DFT results

* Al₃PAs₂ (space group P3m1, #156), under 4 GPa: PBEsol lowest zone-center optical phonon frequency (negative if imaginary) 59.59 cm^-1, average high-frequency dielectric constant 8.944